Simulation summary

Ca2Ga2O5 (Ima2) / HSE06 hybrid DFT / magnetic moment: 0.0 μ_B/atom
hexagonal ordered In0.5Ga0.5Se (P63mc) / an independent-particle absorption spectrum (r2SCAN, shifted to HSE06's gap) / computed blueshift of the optical absorption onset from the electronic band gap: 0.15 eV / double refraction for 589 nm light: 0.084 / index of refraction n for 589 nm light: 2.98
cubic Cs4HfSe4 (P-43n), temperature: 300 / r2SCAN+rVV10 / lattice thermal conductivity along the most conductive direction at room temperature (BTE, r2SCAN): 0.32 W/mK / average lattice thermal conductivity κ_L at room temperature without isotope scattering (Boltzmann transport equation, r2SCAN): 0.32 W/mK / r2SCAN BTE 4ph share of heat-carrying phonon scattering at room temperature: 11.0 % / phonon MFP at 50% of cumulative κ_L at room temperature from the Boltzmann transport equation with r2SCAN: 13.9 nm / lattice contribution to the thermal conductivity along a at room temperature (Boltzmann transport, r2SCAN functional): 0.32 W/mK / κ_ph(300 K) parallel to b from the Peierls–Boltzmann equation at the r²SCAN level: 0.32 W/mK
rhombohedral YAgGeTe3 (R3m) / r2SCAN meta-GGA / magnetic moment: 0.0 μ_B/atom
zinc-blende GaSb (F-43m) / HSE06 hybrid DFT / magnetic moment: 0.0 μ_B/atom
cubic CoBe5 (F-43m) / r2SCAN meta-GGA (remark: the magnetic order is undecided) / maximum atomic magnetic moment μ_max: 0.13 μB / magnetisation μ_0M: 0.03 T / absolute spin polarisation at the Fermi level: 19 % / ferromagnetic stabilization energy relative to the lowest competing magnetic order: 0.0 meV per magnetic atom
orthorhombic MgMnB4 (Cmmm) / r2SCAN meta-GGA / formation enthalpy: -0.3 eV atom⁻¹
triclinic Cs(OF2)(PF6) (P-1) / the Bethe-Salpeter equation for an X-ray absorption spectrum (on r2SCAN's bands) / X-ray absorption cross section at the first maximum of the oxygen K edge from the Bethe–Salpeter equation: 10.93 Mb
tetragonal NaBa2SiO4F (I4/mcm) / r2SCAN meta-GGA / volume: 16 Å3/atom
cubic MgAuZn2 (F-43m), (210) slab / r2SCAN meta-GGA (remark: perhaps lowered by a distortion) / E_surf: 0.8 J m⁻²
calcite-type AlBO3 (R-3c), temperature: 300, grain: 20 / r2SCAN meta-GGA / c-axis lattice thermal conductivity at room temperature from the Boltzmann transport equation with r2SCAN: 42.56 W/mK
monoclinic Rb2PrSbSe4 (P21/m), (31-1) slab / r2SCAN+rVV10 (remark: perhaps lowered by a distortion) / E_surf: 0.4 J m⁻²